{"compound": "NiCu", "space_group": "P-6m2", "method": "GGA-PBE", "remark": "doubtful", "density of electronic states g(E) within roughly 0.2 eV on either side of the Fermi level [states/eV per atom]": 0.886}
{"compound": "Li6CS", "space_group": "P-6m2, no. 187", "method": "optB86b-vdW", "density of electronic states g(E) within roughly 0.2 eV on either side of the Fermi level [states/eV per atom]": 0.105}
{"compound": "MgCu2 Laves phase", "method": "r²SCAN", "density of electronic states g(E) within roughly 0.2 eV on either side of the Fermi level [states/eV per atom]": 0.397}
{"compound": "tantalum tin sulfide (TaSnS2)", "space_group": "P63/mmc, no. 194", "system": "-1% biaxial strain in the (0001) plane", "method": "r²SCAN", "density of electronic states g(E) within roughly 0.2 eV on either side of the Fermi level [states/eV per atom]": 0.259, "total energy per atom referenced to zero strain [meV/atom]": 2.859, "average in-plane normal stress (+ tensile, − compressive) [GPa]": -2.261}
{"compound": "NbTi3Si2Ge2", "space_group": "Pmmm, no. 47", "system": "-1% uniaxial strain along [001]", "method": "LDA", "density of electronic states g(E) within roughly 0.2 eV on either side of the Fermi level [states/eV per atom]": 0.599, "total energy per atom referenced to zero strain [meV/atom]": 0.602, "uniaxial stress σ (positive in tension) [GPa]": -1.402}
{"compound": "GeSiCSn", "space_group": "P3m1, no. 156", "method": "MS2", "density of electronic states g(E) within roughly 0.2 eV on either side of the Fermi level [states/eV per atom]": 0.174}
{"compound": "YSbTeSe", "space_group": "R3m, no. 160", "system": "on the lattice of YBiTeSe", "method": "LDA", "density of electronic states g(E) within roughly 0.2 eV on either side of the Fermi level [states/eV per atom]": 0.491, "average vF [10⁵ m/s]": 4.239}
{"compound": "sodium yttrium scandium sulfide (NaY2ScS4)", "space_group": "C2/m, no. 12", "system": "-3% uniaxial strain along [010]", "method": "r²SCAN", "remark": "doubtful: the average over energy may be far from the value at the Fermi level itself, and can even change the other way", "density of electronic states g(E) within roughly 0.2 eV on either side of the Fermi level [states/eV per atom]": 0.344}